DFT results

- BaSrMnSnO$_6$ in P3m1: DFT-HSE06 (remark: doubtful: it includes the strain energy of another functional's geometry) formation energy referenced to the P$\bar{3}$m1 phases of Ba$_2$MnSnO$_6$ and Sr$_2$MnSnO$_6$ 5.816 meV/atom